Simulation summary

crystal; functional; equilibrium interface separation deq [Å]
Na (110)/SrF2 (111); r²SCAN+rVV10; 2.49